Simulation summary

Q: What does PBE+U give for BaEu2Au2 (R-3)?
A: The net magnetic moment is 2.93 μB per atom.

Q: What does PBE give for TbAg2Ga (Fm-3m)?
A: The net magnetic moment is 1.52 μB per atom.

Task: estimate the TPSS result for Ca3MnReO7 (I4mm, No. 107) (remark: doubtful).
Answer: net magnetic moment 0.24 μB per atom

Q: What does r2SCAN give for NaAg2VF6 (P21/c, No. 14)?
A: The net magnetic moment is 0.20 μB per atom.

Q: What does PBE+U give for Eu2Pd2Ge (Fdd2, No. 43)?
A: The net magnetic moment is 2.82 μB per atom.

Q: What does LAK give for CrFeCuGa (P4mm, No. 99)?
A: The net magnetic moment is 0.00 μB per atom.

Task: estimate the PBEsol result for MoVN2 (P4/mmm, No. 123) (on the lattice of NbVN2).
Answer: net magnetic moment 0.07 μB per atom

Q: What does rev-vdW-DF2 give for CrTaTe4 (P2/m, No. 10) (spins alternating (001) planes)?
A: The net magnetic moment is 0.00 μB per atom.

Q: What does PBEsol give for CoTi (Pm-3m, No. 221)?
A: The net magnetic moment is 0.32 μB per atom.

Task: estimate the r2SCAN result for RbK3V2F12 (P-4m2, No. 115).
Answer: net magnetic moment 0.11 μB per atom

Task: estimate the LAK result for Na2HfVO4 (P4/mmm, No. 123).
Answer: net magnetic moment 0.31 μB per atom

Q: What does PW91+U give for Ti3VO8 (C2/m)?
A: The net magnetic moment is 0.08 μB per atom.